DFT results

NiGa3 (P-3m1) / r2SCAN / energy of formation: -0.22 eV/atom
Hf4HgCd2TlN2 (C2/m) / LDA / energy of formation: -0.95 eV/atom
Mg12Hf11CrB47C (Cm) / PBEsol / energy of formation: -0.53 eV/atom
Dy2Ru2GaSi3 (Pm) / r2SCAN / energy of formation: -0.88 eV/atom
MnTiO4 (P2/c) / r2SCAN+U / energy of formation: -2.54 eV/atom
Cu16Zn8Ge7TeS32 (P-4) / r2SCAN / energy of formation: -0.52 eV/atom
Se2S (C2) / r2SCAN+rVV10 / energy of formation: 0.04 eV/atom
Ge34Sb5 (P-1) / r2SCAN+rVV10 / energy of formation: 0.06 eV/atom
TaSiAs (Pnma) / r2SCAN / energy of formation: -0.47 eV/atom
LiNb12C9S6 (P-31m) / r2SCAN / energy of formation: -0.91 eV/atom
HgBeF4 (P2_1/c) / r2SCAN / energy of formation: -2.54 eV/atom
Cs4Li3TaAs4 (I-42m) / r2SCAN+rVV10 / energy of formation: -0.77 eV/atom
TaMo4Ga (Cmmm) / r2SCAN / energy of formation: -0.06 eV/atom
Sc9V6C14 (C2/m) / r2SCAN / energy of formation: -0.64 eV/atom
CsScF4 (Pmmn) / r2SCAN / energy of formation: -3.90 eV/atom
BeThSiO5 (P2_1/c) / r2SCAN / energy of formation: -3.43 eV/atom
Heusler HoPd2Pb / r2SCAN / energy of formation: -0.77 eV/atom
Zr2Ir (I4/mcm) / r2SCAN / energy of formation: -0.73 eV/atom
PZN (Pb3ZnNb2O9) (Cm) / r2SCAN / energy of formation: -2.12 eV/atom
B7O2N5F2 (P2_1/m) / r2SCAN+rVV10 / energy of formation: -1.90 eV/atom
ScZr4ZnSb2 (I4/mcm) / r2SCAN+rVV10 / energy of formation: -0.69 eV/atom
aluminium oxide (Al2O3) (P6_3/mmc) / r2SCAN / energy of formation: -3.21 eV/atom; vs experimental value: Al2O3 (α, R-3c): formation enthalpy -1675.7 kJ/mol, or -3.4735 eV/atom
TiClF3 (I4_1/a) / r2SCAN / energy of formation: -3.15 eV/atom
Mo2Ir2N (P63/mmc) / r2SCAN / energy of formation: -0.40 eV/atom
Nb3S4 (P-1) / r2SCAN+rVV10 / energy of formation: -1.28 eV/atom
BaVO3 (Pm-3m) / r2SCAN / energy of formation: -2.97 eV/atom
ScZrTe4 (P2/m) / r2SCAN+rVV10 / energy of formation: -1.08 eV/atom
Li2CaZr2N4 (R-3m) / r2SCAN / energy of formation: -1.52 eV/atom
CsLi2Ba4As3 (P-3m1) / r2SCAN+rVV10 / energy of formation: -0.98 eV/atom
BaBi2O4 (C2/m) / r2SCAN+rVV10 / energy of formation: -1.88 eV/atom
neodymium orthotantalate (NdTaO4) (I222) / r2SCAN / energy of formation: -3.41 eV/atom
diholmium trisulfide (Ho2S3) (R-3c) / HSE06 / energy of formation: -2.30 eV/atom